Calculated properties

According to RPA+ on HSE06's orbitals, interstitial sulfur (S_{i}) diffusion in hafnium oxide (polar orthorhombic, charge state +2) (remark: this method missed its lab check) has a migration barrier (along [0 0 1]) of 1.24 eV.
At the RPA+ on HSE06's orbitals level, interstitial nitrogen (N_{i}) diffusion in silicon carbide (4H, charge state -1) (remark: this method missed its lab check) shows a migration barrier (within the (0 0 1) plane) of 2.53 eV.